HSE06 with spin-orbit coupling where it matters, at 300 K predicts that Ga₂MgSiN₄ in I-42m, no. 121 has an electron density-of-states effective mass (HSE06) of 0.30 m_e.